Cr1 F6 Sb1 (R-3, rhombohedral), cell parameters taken from MoSbF6 | PBEsol0 (remark: doubtful: it relaxed to a cell whose proportions differ from the given one's by over 8%) | net magnetic moment μ 0.38 μB/atom
Br5 Cl1 Cs2 Ru1 (I4mm, tetragonal) | DFT (LDA) | net magnetic moment μ 0.22 μB/atom